## Cr4AlS8 [F-43m]
BLYP results
DOS near EF (about ±0.4 eV): 0.467 states/eV per atom
electron spin polarization in an energy window around EF: -31.40 %
maximum site-projected spin moment: 0.239 μ_B

## LiFeS₂ [#12]
PBE results
remark: doubtful
DOS near EF (about ±0.4 eV): 0.722 states/eV per atom

## ordered PtGe₀.₁₂₅Si₀.₈₇₅ [#6], -2.25% biaxial strain in the (010) plane
r2SCAN results
DOS near EF (about ±0.4 eV): 0.224 states/eV per atom
mean in-plane stress σ∥ (positive = tensile): -5.492 GPa

## YScAl₂As₄ [#166]
WC results
DOS near EF (about ±0.4 eV): 0.285 states/eV per atom

## Chevrel-phase LiMo6Se8 [R-3], -4.5% biaxial strain in the (0001) plane
GFN1-xTB (tight binding) results
DOS near EF (about ±0.4 eV): 0.673 states/eV per atom
strain energy Es: 21.15 meV/atom
mean in-plane stress σ∥ (positive = tensile): -4.181 GPa

## MnB₄ [#71], no spin
PBEsol results
DOS near EF (about ±0.4 eV): 0.306 states/eV per atom
energy relative to the FM-initialized state: 36.33 meV per Mn atom

## HfZr₄TiN₆ [#8], -3.6% biaxial strain in the (100) plane
optB88-vdW results
DOS near EF (about ±0.4 eV): 0.299 states/eV per atom

## pyrite-type PdS2 [Pa-3]
rVV10 results
DOS near EF (about ±0.4 eV): 0.589 states/eV per atom
c11: 83.77 GPa
c12: 95.79 GPa
c44: 30.42 GPa